First-principles data

According to r²SCAN+D3, Na₂ZnGe₂S₆ (Cc, no. 9) has a formation energy of -0.85 eV per atom.
According to PET-OMATPES (a learned potential that was trained on r²SCAN), at its own relaxed structure and not DFT's, half-Heusler MnIrSn has a formation energy of -0.34 eV per atom.